DFT results

triclinic HfGeZr2O8 (space group P1) (+1.5% uniaxial strain along [100], other dimensions held) was studied in PBE, where its calculated band gap equals 3.90 eV.